DFT results

Crystal  Case  Theory  Remark  E_B(Hf 4f7/2) (adsorbate-free surface E_vac = 0, calibrated to one experimental line) [eV]
hydroxylated monoclinic (-111) HfO2 with surface densities of 2.3 × 10¹⁴ cm⁻² terminal OH, 2.3 × 10¹⁴ cm⁻² bridging OH and 2.3 × 10¹⁴ cm⁻² H2O  surface Hf atom (bonded to 6 O, and to Cl of the adsorbate; 2.0 Å below the adsorbate-free surface's top heavy atom) beside intact adsorbed SiMe3Cl, adsorption density 0.76 nm⁻²  HSE06 ΔSCF on r2SCAN+rVV10 geometries  its lab check passed, but had no case like this; its calibration, in a metal, may not carry over; less sure for a transition metal in a compound  21.18